Calculated properties

Crystal; System; Functional; Remark; Log10 of the rate constant of crossing the barrier in s⁻¹ (100 °C); Log10 of the rate constant of crossing the barrier in s⁻¹ (200 °C); Log10 of the rate constant of crossing the barrier in s⁻¹ (300 °C); Log10 of the rate constant of crossing the barrier in s⁻¹ (400 °C)
OH-terminated α-cristobalite SiO2(101), 4.9 single SiOH/nm²; "reaction O-SiH(NMe2)2* → O-SiH(NMeCH2)* + HNMe2 (hydrogen transfer between ligands; following O-H* + SiH(NMe2)3 → O-SiH(NMe2)2* + HNMe2; the grafted Si is bonded to one O of the surface), 1.63 nm² surface cell"; transition-state theory on RPBE//r2SCAN+rVV10; "not checked against measurements; a lower path may exist"; -20.4; -13.4; -8.9; -5.7